Crystal; Space group; Case; Functional; Density of states within about 0.4 eV of the Fermi level [states/eV per atom]
BaNbNiAs2; I-4m2; P substituting for As, 1 in 10; HISS; 0.479